Calculated properties

formula, system, functional, remark, result
atomistic model 3 of SiO2 on the (001) surface of silicon, Si atom (bonded to 2 O at 1.65 to 1.66 Å and 2 Si at 2.31 to 2.35 Å; 0.7 Å from the defect's centre; 0.9 Å into the Si from the interface) at a regular Si-Si bond with added F (charge -1; 0.4 Å into the Si from the interface) in a stack, PBEsol ΔSCF on HSE06 geometries, "atoms' shifts narrowly missed their lab check; one small model of the interface; the passivant doesn't stay bonded at the defect; the named bond stays whole, and another breaks; the frozen core made Si's shifts 12% too large in test molecules", ΔEB(Si 2p) relative to the same atom in the defect-free system -0.28 eV; initial-state component of the Si 2p CLS vs. the same atom in the defect-free cell -0.26 eV; final-state contribution to the Si 2p core-level shift relative to the same atom without the defect -0.02 eV
SiO2 on the polar faces of 4H-SiC (model 2), Si atom (bonded to 4 C at 1.83 to 2.01 Å; 0.8 Å into the 4H-SiC from the interface at the Si face (0001) of 4H-SiC) in a stack, HSE06 ΔSCF, atoms' shifts narrowly missed their lab check; one small model of the interface; the frozen core made Si's shifts 12% too large in test molecules, ΔBE(Si 2p) vs. the 4H-SiC interior mean -0.01 eV
silicon, "Ge_Si-v_Si, charge +2, atom: Si with 3 Si at 2.35 to 2.38 Å and 1 Ge at 2.41 Å, 2.4 Å from the defect", r²SCAN ΔSCF, "such values missed their lab check; one k-point can split like atoms by about 0.3 eV; the frozen core may make Si's shifts 10 to 20% too large; less sure, as charge may have moved towards the hole", "EB(Si 2p) − EB(Si 2p, perfect crystal) 0.50 eV; final-state relaxation contribution to the Si 2p BE shift from the perfect-lattice value -0.11 eV"